Computed values

1. rhombohedral CaMn2PuO6 (#146): r2SCAN+U Mn spin moment magnitude (with SOC) 3.37 Bohr magnetons, Pu spin moment magnitude (with SOC) 3.69 Bohr magnetons, spin contribution to the total magnetic moment with SOC 11.83 μB per formula unit
2. Sr3Ca5Mn3Fe5O24 (P1): r2SCAN+U saturation magnetisation μ_0M_s 0.78 T, spin polarization at the Fermi level 100 %
3. Bi2MnCl8 (C2/m): r2SCAN+U+rVV10 conduction-band effective mass 0.91 m0
4. orthorhombic Sr2Bi3 (#52): r2SCAN+rVV10 width of the hyperbolic region 0.00 eV, mean imaginary dielectric constant ε₂ due to interband transitions at wavelengths of 800 to 2500 nm 20